compound & symmetry & theory & energy of formation [eV/atom] & observed \\
\hline
K₆Si₂O₇ & P2₁/c & r²SCAN & -2.37 & - \\
BrF₅ & Cmc2₁ & r2SCAN+rVV10 & -1.03 & - \\
TiCrH₃ & R3m & r²SCAN & -0.26 & - \\
KBaBiSb₂ & Imm2 & r2SCAN+rVV10 & -0.72 & - \\
pilsenite (Bi₄Te₃) & - & r2SCAN+rVV10 & -0.20 & - \\
NbPt₃ & P2₁/m & r²SCAN & -0.72 & - \\
Lu₂OBrCl₅ & Cm & rev-vdW-DF2 & -2.10 & - \\
cubic perovskite RbMgF3 & Pm-3m & r²SCAN & -3.54 & - \\
anatase-type ZrO₂ & I4₁/amd & r²SCAN & -3.70 & ZrO2 (monoclinic, P21/c): formation enthalpy = -263.1 kcal/mol (298 K) \\
BaS2 & I4/mcm & r2SCAN+D3 & -1.68 & - \\
Cs₂LiNbO₄ & Cmc2₁ & r2SCAN+rVV10 & -2.50 & - \\
Na₄MgCr₃O₁₂ & I4̄ & r²SCAN & -2.09 & - \\